First-principles data

rhombohedral AgOsO₃ in #167; DFT (r2SCAN); theoretical density 10.18 g/cc; energy above the convex hull of competing phases 100 meV per atom; cohesive energy per atom 4.65 eV/atom